First-principles data

NaIn2 intermetallic (I4/mmm) / r²SCAN / density of electronic states g(E) within roughly 0.2 eV on either side of the Fermi level: 0.310 states/eV per atom / ⟨v_F⟩: 9.442 10⁵ m/s
TiPdPt2Si3Ge (Pm) / GGA-PBEsol / density of electronic states g(E) within roughly 0.2 eV on either side of the Fermi level: 0.521 states/eV per atom
HfZrGe2O8 (I-4) / r²SCAN (remark: doubtful: it includes the strain energy of another functional's geometry) / enthalpy of formation: -2.81 eV atom⁻¹
Al2Ga6Te3Se3S2 (Pm), external pressure of 1.5 GPa / r²SCAN+D3(BJ) / direction-averaged hole mass m_h (harmonic mean): 0.318 mₑ
ThPb (R-3m) / r²SCAN+SOC (remark: doubtful: it includes the strain energy of another functional's geometry) / enthalpy of formation: -0.28 eV atom⁻¹
Zn4SeTe3 (Pmm2) / GGA-PBEsol / bulk modulus: 53 GPa
Ge3Si3N8 (C2), +0.5% uniaxial deformation along [100] / GGA-PBE / V/N: 10.7 A^3/atom
CuAu-ordered Ga2AsP / GGA-PBEsol / direction-averaged hole mass m_h (harmonic mean): 0.143 mₑ
rubidium platinum germanide (Rb2PtGe2) (P-3m1) / LDA / V/N: 38.6 A^3/atom
PbSiCSn (Pmm2), -1% uniaxial strain along [010] / rev-vdW-DF2 / density of electronic states g(E) within roughly 0.2 eV on either side of the Fermi level: 0.266 states/eV per atom / ⟨v_F⟩: 8.931 10⁵ m/s / uniaxial stress (tension positive): -0.908 GPa
potassium thallium bromide (KTlBr2) (P-3m1) / GGA-PBE / direction-averaged hole mass m_h (harmonic mean): 1.196 mₑ / Voigt–Reuss–Hill shear modulus: 6.50 GPa / Young's modulus E in the Hill approximation: 16.97 GPa / C11: 19.83 GPa / C12: 10.88 GPa
Ba10InAl10Bi intermetallic (Pmm2), +2.4% (001) biaxial strain / GGA-PBE / density of electronic states g(E) within roughly 0.4 eV on either side of the Fermi level: 0.534 states/eV per atom
Heusler VMn2Al / GGA-PBEsol (remark: doubtful) / V/N: 11.8 A^3/atom
AuO4I (I-42m) / revPBE+D3(BJ) / theoretical energy gap: 0.00 eV
indium aluminum gallium oxide (InAl2GaO6) (R3) / PBE+D3 / theoretical energy gap: 2.76 eV
tin dioxide (SnO2) (P6222), external pressure of 4 GPa / PBE0@PBE / theoretical energy gap: 4.61 eV [expt.: SnO2 (P42/mnm): band gap = 3.6 eV (n-type)]